First-principles data

- MgCu4Sn (space group F-43m), 119Sn Mössbauer spectrum: DFT-r2SCAN isomer shift against CaSnO3 or SnO2 (Sn) 1.61 mm/s, quadrupole splitting (Sn) 0.00 mm/s
- Sr2GeF8 (space group C2/m): DFT-r2SCAN (remark: elastically unstable) elastic constant (C46) 10.1 GPa
- Pt8Si2B (space group C2/m, no. 12): DFT-r2SCAN calculated band gap with spin-orbit coupling 0.00 eV
- K2IrBr4F2 (space group C2/m, no. 12): DFT-HSE06 calculated least direct gap 1.49 eV